Simulation summary

Task: estimate the rev-vdW-DF2 result for the band of the antisymmetric Mo-Cl stretch of Cl bonded to Mo (one mode per cell) at the reacting site before the step O-MoCl4* + N2H4 → O-MoCl3(NHNH2)* + HCl (earlier: MoCl5 binds at O-H and loses Cl as HCl) on α-cristobalite SiO2(101) with 4.9 single silanols per nm² (1.6 nm² cell).
Answer: bond length averaged over the stretching bonds 2.254 angstrom